Calculated properties

cubic gallium vanadate (space group No. 216) by LAK => energy of formation -2.4 eV/atom
orthorhombic Al3 Co2 Rh1 (space group No. 65) by DFT (PBEsol) => volume 12 Å³/atom